ZrGe2O6 (space group P-31m, No. 162) was studied in r2SCAN, where its net magnetic moment μ equals 0.00 μ_B/atom. Within strained cells' stresses (r²SCAN), VBiCa2O6 (space group Cmc21, No. 36) is found to have a longitudinal elastic stiffness given to AMSET of 110 GPa.